With r²SCAN+rVV10, we obtain for CaLa2ScSe4 in P2/m a volume-specific absorption cross-section σ_abs/V of a small sphere in H₂O (400–700 nm) of 17 μm²/μm³ and a volume-specific absorption cross-section σ_abs/V of a small sphere in H₂O (700–1350 nm) of 29 μm²/μm³.
With r2SCAN, we obtain for trigonal CoPt2 in #164 a volume-specific absorption cross-section σ_abs/V of a small sphere in H₂O (400–700 nm) of 12 μm²/μm³ and a volume-specific absorption cross-section σ_abs/V of a small sphere in H₂O (700–1350 nm) of 2.7 μm²/μm³.